Task: estimate the r2SCAN result for an O vacancy in a stack of monoclinic HfO2(010) between TiN(001) electrodes with 3.7 more O per nm² (10.0 Å from the electrode's outer plane at interface 1, in the monoclinic HfO2, at a site bonded to 3 Hf, 9.4×10¹³ per cm²) (remark: one site in one model; includes a wider rearrangement of the stack; not checked against measurements).
Answer: ΔE_f at the gate-electrode Fermi level, O2 molecules as reference 6.27 eV, energy change for transferring the O from this site into the electrode in place of an inner N, which shifts towards or into the interface (negative when favourable) 7.19 eV, O scavenging energy with this site's O substituting at an already empty N site in the electrode (negative = energy gain) 1.92 eV and reaction energy for moving this site's oxygen atom to the nearer interface (negative = exothermic) 3.95 eV